DFT results

- monoclinic Ta4CN (C2/m), (010) facet, d_slab = 4.6 Å: r2SCAN meta-GGA electronic DOS in a window of about ±0.2 eV centered on the Fermi energy 0.604 states/eV per atom
- orthorhombic TiW2NbO8 (Cmmm), (010) facet, d_slab = 10.3 Å: DFT (PBEsol) electronic DOS in a window of about ±0.2 eV centered on the Fermi energy 0.583 states/eV per atom
- Sr3Ca4, film with its surfaces parallel to the (101) planes, t_film ≈ 9 Å, surface ∥ parent {710}_cubic: r2SCAN meta-GGA electronic DOS in a window of about ±0.2 eV centered on the Fermi energy 1.155 states/eV per atom
- LaCoGe2 (Cmcm), (001) surface, 10.5 Å film: DFT-LDA electronic DOS in a window of about ±0.2 eV centered on the Fermi energy 0.901 states/eV per atom, largest single-site spin moment (m_max) 0.000 μ_B
- rhombohedral Bi2SbTe (R-3m), (11-20) facet, d_slab = 6.9 Å: DFT (PBEsol) electronic DOS in a window of about ±0.2 eV centered on the Fermi energy 0.579 states/eV per atom
- TaCu5 (P4/mmm), (110) surface, 7.7 Å film: DFT-LDA electronic DOS in a window of about ±0.2 eV centered on the Fermi energy 0.610 states/eV per atom
- hexagonal Y3FeAl3Sn2 (P-62m), (10-10) facet, d_slab = 6.2 Å: r2SCAN meta-GGA electronic DOS in a window of about ±0.2 eV centered on the Fermi energy 0.789 states/eV per atom
- SrCa4Au2, film with its surfaces parallel to the (001) planes, film thickness ~8 Å, plane indexed on the ordered lattice, Y replacing the outermost Ca atoms: DFT (PBEsol) electronic DOS in a window of about ±0.2 eV centered on the Fermi energy 1.203 states/eV per atom